Simulation summary

tetragonal W2N (I41/amd), random distribution of tungsten vacancies, c = 12.0/100 per lattice site, or 18% relative to W sites only by GGA-PBEsol -> shortest N–N distance 2.53 Å, d_min(N–W) 1.80 Å, shortest W–W distance 2.53 Å
HfN (Fm-3m), randomly placed N vacancies, 5.8 per 100 lattice sites, or 12% of the N sites by GGA-PBEsol -> shortest N–N distance 3.13 Å, d_min(N–Hf) 2.17 Å, shortest Hf–Hf distance 3.06 Å
hexagonal Ru (P63/mmc), N atoms dispersed at random in the lattice interstices, 3.1 for every 100 atomic sites of the perfect crystal by GGA-PBEsol -> shortest N–N distance 2.60 Å, d_min(N–Ru) 1.96 Å, shortest Ru–Ru distance 2.49 Å
trigonal Ta2N (P-3m1), random distribution of tantalum vacancies, c = 6.1/100 per lattice site, or 9% relative to Ta sites only by GGA-PBEsol -> shortest N–N distance 2.90 Å, d_min(N–Ta) 1.93 Å, shortest Ta–Ta distance 2.80 Å
amorphous Cu65N35, melt-quenched by GGA-PBEsol (remark: some light atoms bonded to each other; partly a metal with trapped N2 molecules; its elements have begun to separate, so it may depend on the cell's size; not fully relaxed; a learned potential made the glass) -> shortest N–N distance 1.11 Å, minimum N–Cu nearest-neighbour separation 1.77 Å, shortest Cu–Cu distance 2.30 Å